Simulation summary

hydroxyl-covered monoclinic ZrO$_{2}$($\bar{1}$11) with a bridging OH density of 4.5 × 10¹⁴ cm⁻², surface O atom (bonded to 3 Zr, and to Zr of the adsorbate; 0.9 Å below the adsorbate-free surface's top heavy atom) beside the adsorbed product of the step O-H* + Zr(NEtMe)4 → O-Zr(NEtMe)3* + HNEtMe, surface coverage 0.75 nm⁻² | r²SCAN ΔSCF on r²SCAN+rVV10 geometries (remark: its lab check passed, but had no case like this; the product may have lower forms) | core-level O 1s binding energy (from the vacuum level of the adsorbate-free surface, calibrated to one measured line) 534.50 eV | core-level O 1s binding-energy shift (relative to the substrate's own line) -0.17 eV | initial-state part of the O 1s shift (relative to the substrate's own line) -0.08 eV | final-state (screening) part of the O 1s shift (relative to the substrate's own line) -0.09 eV
loss of one H atom from adsorbed CH$_{3}$CCH to the surface, forming CH$_{2}$CCH* and H*, on Al-terminated CuAl$_{2}$(001) (θ phase) | r²SCAN+rVV10//rev-vdW-DF2 (remark: the same calculation in rev-vdW-DF2 missed its lab check) | activation barrier from the adsorbed reactant 1.35 eV | energy of the transition state relative to the gas-phase reactant -1.10 eV